Simulation summary

When gaseous Rh(OH)2 (name: dihydroxorhodium) is calculated with ωB97M-V//ωB97X-D3(BJ), the energy change of the anion on relaxation from the neutral geometry is -0.19 eV. We ran ωB97M-V//ωB97X-D3(BJ) on gaseous AlH (name: aluminium monohydride) (remark: more diffuse functions might bind the anion more) and found that its energy change of the anion on relaxation from the neutral geometry is -0.01 eV. When gaseous GaCl(OiPr) (name: chloro(isopropoxo)gallium) is calculated with ωB97M-V//ωB97X-D3(BJ), the energy change of the anion on relaxation from the neutral geometry is -0.80 eV. When gaseous TiCl4(PH3) (name: tetrachloro(phosphine)titanium) is calculated with ωB97M-V//ωB97X-D3(BJ), the energy change of the anion on relaxation from the neutral geometry is -0.51 eV. We ran ωB97M-V//ωB97X-D3(BJ) on gaseous MoMeF4 (name: tetrafluoro(methyl)molybdenum) and found that its energy change of the anion on relaxation from the neutral geometry is -0.83 eV. When gaseous ZrHCl2 (name: dichlorohydridozirconium) is calculated with ωB97M-V//ωB97X-D3(BJ) (remark: a ground state's spin is unsure; spin-contaminated), the energy change of the anion on relaxation from the neutral geometry is -0.18 eV. When gaseous Mo(C2H4) (name: (ethylene)molybdenum) is calculated with ωB97M-V//ωB97X-D3(BJ) (remark: a ground state's spin is unsure; spin-contaminated), the energy change of the anion on relaxation from the neutral geometry is -0.01 eV. When gaseous MoCl(NCMe) (name: (acetonitrile)chloromolybdenum) is calculated with ωB97M-V//ωB97X-D3(BJ) (remark: a ground state's spin is unsure; spin-contaminated), the energy change of the anion on relaxation from the neutral geometry is -0.30 eV.